Simulation summary

At the r²SCAN on r²SCAN+rVV10 geometries level, reacted H2 (split into 2 × H (on Mo)) on clean Mo(110) (coverage 0.89 per nm²) (remark: other products may be lower) shows a work function with the adsorbate of 4.60 eV. According to LC-ωPBE-D3(BJ)/SMD//B3LYP-D4, the splitting of the Si–Si bond of the SiGe model cluster SiH2(OH)-Si(SiH3)2GeH3 in water with HF2⁻ as the etching species (3 further explicit waters, etchant at 1 mol/L, associative path) (remark: this method missed its lab check; the change with temperature is unreliable; rough, as its top isn't a saddle) has a log10 of the Eyring rate per bond in s⁻¹ (80 °C, 1 mol/L of etchant) of 0.0.